Computed values

## added helium atom in amorphous WSi2, mean over cells
r2SCAN meta-GGA results
remark: not checked against measurements; a learned potential made the glass
zero-point correction to the activation energy of permeation (from He gas): 0.08 eV